## HfSiO4 (space group I41/amd), N on O's site, net spin 2 μB at charge +3 and 1 μB at charge +2, in a metastable form at charge +2
DD-r2SCAN results
remark: one charge is never the lowest (negative U); the same atoms are lower as another defect; the spin is unsure
triple donor level (+3/+2) above E_v: 2.40 eV
triple donor level (+3/+2) below E_c: 6.18 eV

## AlH2(EtCp) adsorbed on Al/Ru-terminated RuAl(110)
rev-vdW-DF2 results
remark: an adsorbate's ring lies on the surface, and has nearly left its metal
adsorption zero-point energy difference, adsorbed minus free state: -0.07 eV
q_Bader(ads): -0.08 e
adsorption-induced work function shift Δφ for a surface area of 1.01 nm² per adsorbate: -0.99 eV
top harmonic vibrational frequency of the adsorbed species: 3072 cm⁻¹

## Mn substituting for Cu at the coincidence interface of Al-terminated θ-CuAl2(001) with Ta-terminated WC-type TaN(0001), solute replacing the most compressed Cu atom, one per 1.08 nm², 3:15 surface-cell coincidence, 15° rotation, strain on TaN 0.1% and -3.7%
r²SCAN results
remark: not checked against measurements; an idealized interface, with no sites tried inside the TaN
solute binding energy relative to a substitutional site in bulk CuAl2, negative if bound: 0.25 eV

## gas-phase abstraction Nb(N(CH3)2)5 + H → Nb(CH3NCH2)(N(CH3)2)4 + H2
transition-state theory with Eckart tunneling on PW6B95-D3(BJ)//ωB97X-D3(BJ) results
remark: not checked against measurements
log10 rate constant (cm3 molecule-1 s-1, 100 °C, high-P limit): -10.8
log10 rate constant (cm3 molecule-1 s-1, 200 °C, high-P limit): -10.7
log10 rate constant (cm3 molecule-1 s-1, 300 °C, high-P limit): -10.6
log10 rate constant (cm3 molecule-1 s-1, 400 °C, high-P limit): -10.5